Compound; Space group; Case; Theory; Remark; Result
ordered AlTe0.5Se0.5; R3m; -; DFT (LDA); without LO-TO splitting; highest zone-center phonon frequency 446 cm-1
ordered MgS0.5Te0.5; Cm; -; DFT-PBE; -; mean distance from the Mg site to its 4 nearest neighbours 2.645 Å
CuS; P4_2/mmc; (001) biaxial strain, ε = +3%; DFT-PBEsol; -; theoretical band gap 0.00 eV
Mg4As2Se; P-6m2; -; DFT-r2SCAN; -; mean electron effective mass 0.16 m_e